Calculated properties

crystal & symmetry & system & method & remark & result \\
\hline
Ca$_{4}$Si$_{2}$SeS$_{7}$ & Pm & - & PBEsol & - & theoretical energy band gap 2.69 eV \\
LaYPt$_{2}$ & Amm2 & under biaxial strain of +1.6% in the (001) plane, other dimensions fixed & HISS & - & density of electronic states g(E) within roughly 0.2 eV on either side of the Fermi level 0.532 states/eV per atom; avg. Fermi velocity v$_{F}$ 5.574 10⁵ m/s; strain energy E$_{s}$ 7.592 meV per atom; mean in-plane normal stress in the tension-positive convention 3.066 GPa \\
GaAlAsN & P3m1 & - & r2SCAN & without LO-TO splitting & highest Γ-point phonon frequency 679 cm-1 \\
SrSbBiO6 & P312 & - & SevenNet-0 (machine-learned potential) & - & elastic modulus C$_{44}$ 31.83 GPa; ν$_{H}$ 0.306; polycrystalline longitudinal sound velocity 4.564 km/s; isotropic aggregate V$_{S}$ 2.415 km/s; elastic Debye temperature θ$_{D}$ 320.2 K \\
Hf$_{3}$SnO$_{8}$ & P$\bar{4}$3m & same cell size and shape as Hf$_{3}$GeO$_{8}$ & HSE06 & - & theoretical energy band gap 6.03 eV \\
TiNbRu$_{3}$Al & Amm2 & - & LDA & - & density of electronic states g(E) within roughly 0.2 eV on either side of the Fermi level 0.216 states/eV per atom \\
Sc3Al2GaN6 & P3m1 & - & PBEsol & - & enthalpy of formation -1.38 eV per atom \\
BaSr$_{2}$MgSi$_{2}$O$_{8}$ & P$\bar{3}$m1 & same cell size and shape as BaCa$_{2}$MgSi$_{2}$O$_{8}$ & rigid-ion Morse (force field) & without LO-TO splitting & highest Γ-point phonon frequency 984 cm-1 \\
Hf2VIn & P4/mmm & - & PET-OMat-S (machine-learned potential) & - & elastic modulus C$_{44}$ 70.22 GPa; ν$_{H}$ 0.314; polycrystalline longitudinal sound velocity 3.886 km/s; isotropic aggregate V$_{S}$ 2.025 km/s; elastic Debye temperature θ$_{D}$ 248.5 K \\
Ti4Cr & I4/m & - & HSE06 & without LO-TO splitting & highest Γ-point phonon frequency 302 cm-1 \\
MgCu$_{2}$SiS$_{4}$ & I$\bar{4}$2m & +0.75% equibiaxial strain in (001) & LDA & - & strain energy E$_{s}$ 0.587 meV per atom; mean in-plane normal stress in the tension-positive convention 0.761 GPa \\
MgHgSe$_{2}$ & Pmn2$_{1}$ & - & M06-SX & - & theoretical energy band gap 1.49 eV \\
VW & Fd$\bar{3}$m & - & PET-OMAD-S (machine-learned potential) & - & wavenumber of the lowest-lying optical phonon at the Brillouin zone centre (negative if imaginary) 181.7 cm-1 \\
Co$_{3}$CuAl$_{2}$ & P4mm & -3% equibiaxial strain in (001) & PBEsol & - & density of electronic states g(E) within roughly 0.2 eV on either side of the Fermi level 0.743 states/eV per atom; electron spin polarization in an energy window around E$_{F}$ -31.62 %; largest on-site spin moment 1.353 μB; strain energy E$_{s}$ 10.09 meV per atom; mean in-plane normal stress in the tension-positive convention -4.429 GPa \\
LuInS$_{2}$ & P6$_{3}$/mmc & - & r2SCAN & - & orientationally averaged effective hole mass (harmonic average) 0.309 m0 \\
AlB$_{2}$N$_{3}$ & P6$_{3}$mc & under an applied pressure of 4 GPa & HSE06 & - & theoretical energy band gap 5.28 eV \\
PdSnS$_{2}$ & R$\bar{3}$m & - & PBEsol & - & enthalpy of formation -0.36 eV per atom \\
Hf$_{4}$Ta$_{2}$Nb$_{2}$SiGe$_{3}$ & C2 & - & HSE06 & - & theoretical energy band gap 0.00 eV \\
WC-type MoN & - & [1$\bar{1}$00]–[11$\bar{2}$0] shear strain: +0.75% & PET-MAD-S 1.6 (machine-learned potential) & without LO-TO splitting & highest Γ-point phonon frequency 396 cm-1 \\
Ba$_{4}$O$_{3}$ & P$\bar{4}$3m & - & LDA & - & enthalpy of formation -2.40 eV per atom \\
ZrTa$_{3}$Si$_{4}$Te$_{4}$ & I4mm & - & HSE12s & - & theoretical energy band gap 0.00 eV \\
BiInSb$_{2}$S$_{6}$ & R3m & - & M08-HX & - & theoretical smallest direct gap 3.208 eV \\
Li$_{2}$NaInCl$_{6}$ & R3 & - & LDA & - & atomic volume 20.5 Å³/atom \\
ScBr$_{2}$I & C2/m & under an applied pressure of 2 GPa & rVV10 & - & atomic volume 30.2 Å³/atom \\
Be$_{2}$GeSiP$_{4}$ & I$\bar{4}$ & - & PBEsol & - & bulk elastic modulus 94 GPa \\
SrPdF$_{6}$ & Fm$\bar{3}$m & - & evGW0@PBEsol & - & theoretical smallest direct gap 6.987 eV \\
Ca$_{2}$ClFAt$_{2}$ & P$\bar{4}$m2 & - & r2SCAN+D3(BJ) & - & atomic volume 28.8 Å³/atom \\
SrPb$_{5}$Te$_{6}$ & C2/m & +4.5% equibiaxial strain in (010) & PET-MAD-S 1.6 (machine-learned potential) & - & strain energy E$_{s}$ 28.65 meV per atom; mean in-plane normal stress in the tension-positive convention 2.685 GPa \\
HfZrPtS6 & P3m1 & +2.25% biaxial strain in the (0001) plane, other dimensions held & HSE06+D3(BJ) & without LO-TO splitting & highest Γ-point phonon frequency 359 cm-1 \\
Ti$_{2}$Cu$_{2}$Si$_{2}$AsP & P4mm & - & r2SCAN-L & - & enthalpy of formation -0.49 eV per atom \\
HgInSbS & Cm & - & r2SCAN & - & theoretical energy band gap 0.00 eV \\
RuNi$_{4}$ & R$\bar{3}$m & - & HISS & doubtful: the cell isn't fully relaxed & density of electronic states g(E) within roughly 0.2 eV on either side of the Fermi level 0.415 states/eV per atom; electron spin polarization in an energy window around E$_{F}$ -42.44 %; largest on-site spin moment 1.415 μB \\